Simulation summary

formula & symmetry & case & functional & remark & ionization potential [eV] \\
\hline
Mo$_2$WSe$_4$Te$_2$ & - & Bi substituting for Se (Bi$_{Se}$) (site 2 of 4) in a sheet, 1 in 12 & PBEsol & doubtful & 5.19 \\
In$_5$N$_3$As$_2$ (11$\bar{2}$0) & R$\bar{3}$m & 3.5 Å film & HSE06 & doubtful: this k-mesh is coarse for a metal & 5.39 \\
TiLiCsF$_6$ (11$\bar{2}$0) & P312 & 5.3 Å film & HSE06 & - & 10.28 \\
TiSr$_2$O$_3$F$_2$ (100) & P4/nmm & 5.6 Å film & BEEF-vdW & - & 5.74 \\
ordered Sn$_{0.25}$Ge$_{0.75}$ (11$\bar{2}$0) & R3m & 6.3 Å film, hydrogen-capped & PBEsol & - & 4.60 \\
VAgBaTe$_3$ (100) & P2$_1$/m & 7.8 Å film & MS1 & - & 4.60 \\
CdHgS2 & I-42d & (110) surface, 4.1 Å film & HISS & - & 6.60 \\
AuSbTe & C2/c & (110) surface, 8.4 Å film & vdW-DF2 & - & 5.12 \\